Q: What does r2SCAN meta-GGA give for GaHg2AgS4 in I-42m, no. 121?
A: The binding energy of a hydrogen-like donor is 4.2 meV, the orbital radius of a hydrogen-like donor is 99.0 Å and the static permittivity that screens a point charge is 17.5.

Q: What does r2SCAN meta-GGA give for Zr2La2N3 in C2/m, no. 12?
A: The bulk modulus is 126 GPa.

Task: estimate the DFT (PBEsol) result for copper germanium telluride in Imm2, no. 44 (compare: mixture).
Answer: band gap in PBEsol 0.00 eV

Task: estimate the r2SCAN+U result for Fe15Ge8O36 in P-1.
Answer: bulk modulus 143 GPa

Q: What does r2SCAN+rVV10 give for the (21-30) surface of KMo3Te3 in P63/m?
A: The work function is 3.65 eV.

Q: What does r2SCAN+rVV10 give for the (110) cubic STO surface (remark: may be polar)?
A: The surface energy is 3.95 J/m².

Q: What does DFT (PBEsol) give for Zr5N2 in C2/c, no. 15?
A: The energy of formation is -1.16 eV per atom.

Task: estimate the r2SCAN meta-GGA result for the neutral manganese vacancy in FeMnSi2 in P21, no. 4.
Answer: change of the net moment by a vacancy -2.88 μB

Q: What does r2SCAN meta-GGA give for Ga7Mg8Ag16SbF56 in C2/m, no. 12?
A: The density is 5.18 g/cm³, the energy above competing phases is 18 meV/atom and the cohesive energy is 4.02 eV/atom.

Q: What does r2SCAN meta-GGA give for Bi2Te3O9 in P21/c, no. 14?
A: The depth of the self-trapped hole's level is 1.74 eV and the hole self-trapping energy is 0.39 eV.

Task: estimate the r2SCAN meta-GGA result for Sn2Pd4Ca in P42/mnm, no. 136.
Answer: energy of formation -0.61 eV per atom

Task: estimate the r2SCAN+rVV10 result for the (110) surface of Rb2AgErCl6 in Fm-3m (remark: 4f levels left out).
Answer: ionization potential 6.66 eV

Q: What does r2SCAN+rVV10 give for KAgCO3 in Ibca?
A: The energy of formation is -1.45 eV per atom.

Q: What does r2SCAN+rVV10, against HSE06's band edges give for a phosphorus-on-sulfur substitution in ordered MgTe0.75S0.25 in Pmm2, no. 25?
A: The defect's acceptor level, above the valence-band top is 1.06 eV and the defect's deepest level, from the nearer band edge is 1.06 eV.

Task: estimate the r2SCAN meta-GGA result for the (221) Hf3Ge2 surface in P4/mbm, no. 127.
Answer: work function 4.01 eV

Task: estimate the a hydrogen-like model (on r2SCAN+rVV10's band mass) result for a lanthanum-on-strontium substitution in Sr3SiO in Pnma, no. 62 (remark: a hydrogen-like estimate).
Answer: defect's deepest level by HSE06, from the nearer band edge 0.00 eV and La's donor level below the conduction-band bottom, by HSE06 0.00 eV

Task: estimate the r2SCAN+rVV10 result for the (0001) Sb2TeSe2 surface in R-3m, no. 166.
Answer: ionization potential 5.40 eV

Q: What does r2SCAN meta-GGA give for Th5NiBi3 in P63/mcm?
A: The volume is 29.2 Å³ per atom.

Q: What does RPBE give for the (010) MoYC2 surface in Pnma, no. 62 (slab: large)?
A: The adsorption energy of CO by RPBE is -2.687 eV.

Task: estimate the HSE06+D3 result for MoTeSe in P-3m1, no. 164.
Answer: net moment 0.00 μB per atom

Task: estimate the r2SCAN meta-GGA result for Al2ZnSc in P4/mmm, no. 123.
Answer: energy of formation -0.45 eV per atom

Task: estimate the r2SCAN meta-GGA result for GaIr7 in Fm-3m, no. 225.
Answer: volume 14.2 Å³ per atom

Task: estimate the r2SCAN meta-GGA result for the (100) Ni4Co4Fe surface in I4/mmm, no. 139.
Answer: surface energy 2.54 J/m²

Q: What does r2SCAN meta-GGA give for the (10-10) surface of Hf6In2N in P-3m1 (remark: on (10−10), next to Hf)?
A: The barrier to splitting adsorbed H2 in r2SCAN is 0.16 eV, the energy of H2's fragments side by side in r2SCAN is -1.48 eV and the transition-state energy for splitting H2 in r2SCAN is -0.17 eV.

Q: What does r2SCAN meta-GGA give for V15LiC8 in Cm, no. 8?
A: The net moment is 0.00 μB per atom.

Task: estimate the r2SCAN+rVV10 result for the (110) TaCu3Se2S2 surface in Cmm2, no. 35.
Answer: semilocal electron affinity 2.85 eV and semilocal ionisation energy 4.70 eV

Task: estimate the HSE06 hybrid DFT result for ZnBeGe2As4 in I-4, no. 82.
Answer: theoretical least direct gap 1.59 eV and theoretical band gap with spin-orbit coupling 1.18 eV

Task: estimate the r2SCAN meta-GGA result for magnesium aluminate in P21/c, no. 14.
Answer: elongation of the equilibrium shape 1.085, flatness of the equilibrium shape 1.54, share of the equilibrium shape on its main form of face 37 %, mean surface energy of the equilibrium shape 1.28 J/m², formation energy of a 5 nm particle -2.998 eV per atom and sphericity of the equilibrium shape 0.88
As measured, MgAl2O4 (spinel, Fd-3m) has a mean surface energy of 1.8 J/m² (surface enthalpy, average over faces, derived indirectly, oxide melt solution calorimetry).

Task: estimate the r2SCAN+rVV10 result for NiMnSi2 in P21, no. 4.
Answer: energy of formation -0.41 eV per atom

Task: estimate the RPBE result for Chevrel-phase Mo3Se4 (remark: on (10−11)).
Answer: double layer's capacitance in RPBE 14.2 μF/cm² and potential of zero charge in RPBE 0.23 V

Task: estimate the r2SCAN meta-GGA result for the (100) surface of Ni5Rh4 in I4/mmm.
Answer: work function 4.49 eV

Q: What does r2SCAN, against HSE06's band edges give for a cobalt-on-germanium substitution in SnMg2GeP4 in I-4, no. 82?
A: The defect's donor level, below the conduction-band bottom is 1.67 eV, the defect's acceptor level, above the valence-band top is 0.90 eV and the defect's deepest level, from the nearer band edge is 0.95 eV.